First-principles data

PBE0-D3(BJ)//ωB97X-D3(BJ) run on the gas-phase dissociative electron attachment e⁻ + TeCl(NCO) → Te(NCO) + Cl⁻ (remark: not checked against measurements) finished: thermochemical threshold energy at 0 K = -0.94 eV
PBE0-D3(BJ)//ωB97X-D3(BJ) run on gas-phase dissociative ionization e⁻ + HfCp(OMe) → HfCp⁺ + OCH3 + 2 e⁻ (remark: not checked against measurements; a ground state's spin is unsure) finished: thermochemical threshold energy at 0 K = 11.01 eV
PBE0-D3(BJ)//ωB97X-D3(BJ) run on the gas-phase dissociative electron attachment e⁻ + SiF2(NCO) → SiF2 + NCO⁻ (remark: not checked against measurements) finished: thermochemical threshold energy at 0 K = -0.28 eV
ωB97M-V//ωB97X-D3(BJ) run on gas-phase dissociative ionization e⁻ + HfF4(thf) → HfF3(thf)⁺ + F + 2 e⁻, thf: tetrahydrofuran (remark: not checked against measurements) finished: thermochemical threshold energy at 0 K = 12.35 eV
B2GP-PLYP-D3(BJ)//ωB97X-D3(BJ) run on the gas-phase ion-pair formation e⁻ + Mo(CO)(PMe3) → Mo(PMe3)⁻ + CO⁺ + e⁻ (remark: not checked against measurements; spin-contaminated; an electronic state is unsure) finished: thermochemical threshold energy at 0 K = 15.97 eV
ωB97M-V//ωB97X-D3(BJ) run on Cl-loss channel forming ScCl⁻ in DEA to gaseous ScCl2 (remark: not checked against measurements) finished: thermochemical threshold energy at 0 K = 3.87 eV
CCSD(T)//ωB97X-D3(BJ) run on gas-phase dissociative ionization e⁻ + iPrOH → CH3CH(CH2)OH + H⁺ + 2 e⁻, parent molecule: isopropanol finished: thermochemical threshold energy at 0 K = 17.94 eV
ωB97M-V//ωB97X-D3(BJ) run on the gas-phase dissociative ionization e⁻ + NI3 → NI2 + I⁺ + 2 e⁻ (remark: not checked against measurements) finished: thermochemical threshold energy at 0 K = 11.27 eV
ωB97M-V//ωB97X-D3(BJ) run on the gas-phase dissociative ionization e⁻ + PO(OMe) → P(OMe) + O⁺ + 2 e⁻ (remark: not checked against measurements; unsure, as CCSD(T) disagrees) finished: thermochemical threshold energy at 0 K = 21.03 eV
ωB97M-V//ωB97X-D3(BJ) run on ionizing collision of an electron with a free SiHBr3 molecule producing SiBr3 + H⁺ + 2e (remark: not checked against measurements) finished: thermochemical threshold energy at 0 K = 17.21 eV
CCSD(T)//ωB97X-D3(BJ) run on loss of neutral C2H4 on electron ionization of gas-phase Co(C2H4) to leave Co⁺ and 2 free electrons (remark: not checked against measurements; a ground state's spin is unsure) finished: thermochemical threshold energy at 0 K = 8.39 eV
ωB97M-V//ωB97X-D3(BJ) run on gas-phase dissociative ionization e⁻ + ZnHMe → ZnMe + H⁺ + 2 e⁻ (remark: not checked against measurements) finished: thermochemical threshold energy at 0 K = 16.86 eV
PBE0-D3(BJ)//ωB97X-D3(BJ) run on reaction Mo(CO)4(OH2)(g) + e⁻ → Mo(CO)3(OH2)⁻(g) + CO(g) (remark: not checked against measurements) finished: thermochemical threshold energy at 0 K = 0.67 eV
ωB97M-V//ωB97X-D3(BJ) run on dissociation of an isolated ZrO(OH)2 molecule into Zr(OH)2 and O⁻ upon capture of a free electron (remark: not checked against measurements; a ground state's spin is unsure) finished: thermochemical threshold energy at 0 K = 6.04 eV
ωB97M-V//ωB97X-D3(BJ) run on the gas-phase dissociative ionization e⁻ + ZnCl(NEt2) → ZnCl + NEt2⁺ (rearranged) + 2 e⁻ (remark: not checked against measurements) finished: thermochemical threshold energy at 0 K = 8.05 eV
ωB97M-V//ωB97X-D3(BJ) run on the gas-phase dissociative ionization e⁻ + MoCl2(CO)2 → MoCl(CO)2⁺ + Cl + 2 e⁻ (remark: not checked against measurements; a ground state's spin is unsure) finished: thermochemical threshold energy at 0 K = 11.78 eV
B2GP-PLYP-D3(BJ)//ωB97X-D3(BJ) run on the gas-phase dissociative electron attachment e⁻ + GaMe2(NH2) → GaMe2⁻ + NH2 (remark: not checked against measurements) finished: thermochemical threshold energy at 0 K = 3.05 eV
r2SCAN-D4//ωB97X-D3(BJ) run on gas-phase dissociative ionization e⁻ + TaCl5(py) → TaCl5⁺ + pyridine + 2 e⁻, py: pyridine (remark: not checked against measurements) finished: thermochemical threshold energy at 0 K = 11.31 eV
ωB97M-V//ωB97X-D3(BJ) run on gas-phase dissociative ionization e⁻ + SnHMe3 → SnMe3⁺ + H + 2 e⁻ (remark: not checked against measurements) finished: thermochemical threshold energy at 0 K = 9.55 eV
r2SCAN-D4//ωB97X-D3(BJ) run on gas-phase dissociative ionization e⁻ + Co(CO)(NO)(CNMe) → Co(CO)(NO) + CNMe⁺ + 2 e⁻, CNMe: methyl isocyanide (remark: not checked against measurements) finished: thermochemical threshold energy at 0 K = 13.04 eV
r2SCAN-D4//ωB97X-D3(BJ) run on the gas-phase dissociative ionization e⁻ + TaCl4Br → TaCl4⁺ + Br + 2 e⁻ (remark: not checked against measurements) finished: thermochemical threshold energy at 0 K = 10.13 eV
ωB97M-V//ωB97X-D3(BJ) run on the gas-phase ion-pair formation e⁻ + GaMe2(nPr) → GaMe(nPr)⁺ + CH3⁻ + e⁻ (remark: not checked against measurements) finished: thermochemical threshold energy at 0 K = 8.91 eV
B2GP-PLYP-D3(BJ)//ωB97X-D3(BJ) run on gas-phase electron-impact dissociative ionization e + TiF4(PH3) → TiF3(PH3)⁺ + F + 2e (remark: not checked against measurements) finished: thermochemical threshold energy at 0 K = 12.73 eV
ωB97M-V//ωB97X-D3(BJ) run on gas-phase dissociative ionization e⁻ + GaMe2Cl → GaMeCl⁺ + CH3 + 2 e⁻ (remark: not checked against measurements) finished: thermochemical threshold energy at 0 K = 10.16 eV